Crystal & Space group & Case & Method & Remark & Result & measured \\
\hline
monoclinic CuBF$_5$ & C2/c & - & r2SCAN meta-GGA & - & ΔH$_f$ -2.5 eV/atom & - \\
tetragonal HgMg$_3$Te$_4$ & I$\bar{4}$2m & - & r2SCAN meta-GGA & - & ΔH$_f$ -0.8 eV/atom & - \\
hexagonal Ga$_3$Pd$_2$La & P6/mmm & - & DFT (PBEsol) & - & crystallographic density D$_x$ 8.66 g/cc; signed distance to the hull of all other phases (positive above) 16 meV/atom; total density of states (TDOS) at E$_F$ 0.40 per eV per atom & - \\
IrPt & R-3m & (0001) surface, sites: 1 & RPA, on RPBE's structures & - & E$_{ads}$(H) from the RPA -0.24 eV; E$_{ads}$(O) from the RPA 1.48 eV; E$_{ads}$(H) − E$_{ads}$(O) (RPA) -1.72 eV & - \\
Zr2SiAsPo2 & P-4m2 & (001) surface & r2SCAN meta-GGA & - & surface formation energy 0.1 J/m2 & - \\
BaAg2SnTe4 & I222 & - & HSE06 hybrid DFT & - & calculated direct band gap 0.23 eV; calculated E$_{gap}$ with SO coupling 0.33 eV & - \\
zinc-blende InP & F-43m & - & r2SCAN meta-GGA & - & bulk modulus 69 GPa & bulk modulus = 71 GPa (cubic) \\
monoclinic Nb$_8$GaPr$_7$O$_{32}$ & C2 & - & r2SCAN meta-GGA & 4f moments left out & net magnetic moment μ 0.0 μB per atom & - \\
Hf3Cu2Ge3 & Cmcm & - & r²SCAN+rVV10 & - & bulk modulus 154 GPa & - \\
trigonal BiHgAs & P3m1 & interstitial chlorine atom ($\mathrm{Cl_{i}}$) & r²SCAN+rVV10 & with the framework broken & Cl binding energy (one added atom) 1.16 eV & - \\
tetragonal Zr$_2$ScSb(212) surface & P4$_2$/mmc & - & DFT (PBEsol) & - & surface formation energy 1.4 J/m2 & - \\
tetragonal Ni$_2$CaAs$_2$(114) surface & I4/mmm & - & RPA, on RPBE's structures & - & ΔE$_{ads}$ of CO at the RPA level -1.02 eV & - \\
rock-salt zirconium carbide(100) surface & Fm$\bar{3}$m & - & r2SCAN meta-GGA & on (100), next to C and Zr & dissociation barrier of adsorbed H$_2$ (r2SCAN) 0.62 eV; dissociative adsorption barrier of gas-phase H$_2$ (r2SCAN) 0.5 eV; adsorption energy ΔE$_{ads}$ of H$_2$ dissociated into neighboring fragments, calculated with r2SCAN 0.31 eV; r2SCAN TS energy for H$_2$ dissociation relative to the gas-phase molecule and clean surface 0.50 eV & - \\
monoclinic Er$_2$OS$_2$ & P2$_1$/c & - & HSE06 hybrid DFT & 4f levels left out & calculated E$_g$ 3.6 eV & - \\
BaPdP2O7 & Pnma & (001) surface & r2SCAN meta-GGA & - & surface formation energy 0.6 J/m2 & - \\
tetragonal CrGaTeO$_6$ & P4$_2$nm & - & r2SCAN meta-GGA & - & bulk modulus 219 GPa & - \\
orthorhombic Nb$_3$C & Pmmn & - & r2SCAN meta-GGA & - & crystallographic density D$_x$ 7.89 g/cc; signed distance to the hull of all other phases (positive above) 81 meV/atom; atomization energy per atom 7.09 eV/atom; total density of states (TDOS) at E$_F$ 0.46 per eV per atom & - \\
rock-salt titanium nitride(100) surface & Fm$\bar{3}$m & - & r2SCAN meta-GGA & - & adsorption energy of the undissociated H$_2$O molecule with the r²SCAN meta-GGA -0.56 eV & - \\
ScGeTe4 & Cmc21 & - & r²SCAN+D4 & - & area-normalized exfoliation energy 20.1 meV Å⁻² & - \\
Nb2BeGe & P21/m & - & r2SCAN meta-GGA & - & ΔH$_f$ -0.5 eV/atom & - \\
orthorhombic VBaKO$_4$ & Pnma & - & G0W0 with spin-orbit coupling & - & calculated E$_g$ 6.7 eV & - \\
hexagonal ZrHf$_2$B$_6$ & P6/mmm & - & r2SCAN meta-GGA & - & net magnetic moment μ 0.0 μB per atom & - \\
AlB2-type chromium diboride & P6/mmm & - & DFT (PBEsol) & - & ΔH$_f$ -0.4 eV/atom & formation enthalpy = -30 kcal/mol (hexagonal) \\
rhombohedral AlSiSe & R$\bar{3}$m & - & HSE06 hybrid DFT & - & calculated E$_g$ 1.8 eV & - \\